Computed values

* isolated slab with 6 metal-atom layers built from bulk P21/c HfO2 in the (-111) orientation, bare slab, 2 Al_Hf + 1 V_O per 44 Å² cell, Al in the 2nd cation layer: one-shot HSE06 on r2SCAN+rVV10 orbitals and geometries (remark: not checked against measurements) E_sol(Al) w.r.t. α-Al₂O₃ and monoclinic HfO2 1.162 eV per Al